Calculated properties

EuIr2P2 (europium iridium phosphide) [P3221]
functional: r2SCAN meta-GGA
K_0: 150 GPa

Ba6Mg7H26 (barium magnesium hydride) [Immm]
functional: r2SCAN meta-GGA
K_0: 40 GPa